- aluminum nitride (AlN), carbon interstitial defect (C_i), charge +3, spin 1/2, about C3v symmetry, nucleus: N with 4 Al at 1.85 to 1.92 Å, 4.54 Å from the atom with the most spin, mean of 3 alike: r2SCAN on HSE06 geometries (remark: this charge is never the stable one; a lower, rearranged state exists) quadrupole coupling eQVzz/h of ¹⁴N 0.42 MHz, net spin on the atom (in its Voronoi cell) 0.009 electrons
- beta-Si3N4 in P63/m, Fe on Si's site, charge 0, spin 2, about Cs symmetry, nucleus: N with 2 Si at 1.73 to 1.74 Å and 1 Fe at 1.81 Å, 1.81 Å from the atom with the most spin: PBEsol on HSE06 geometries (remark: the ground state is unsure; the sign means little, as η is near 1) quadrupole coupling eQVzz/h of ¹⁴N 2.16 MHz
- gallium nitride (GaN), antimony-for-nitrogen substitution (Sb_N), charge +2, spin 1, about C1 symmetry, nucleus: N with 4 Ga at 1.90 to 1.98 Å, 3.25 Å from the atom with the most spin, mean of 2 alike: r2SCAN on HSE06 geometries (remark: the ground state is unsure) quadrupole coupling eQVzz/h of ¹⁴N 0.54 MHz, net spin on the atom (in its Voronoi cell) 0.097 electrons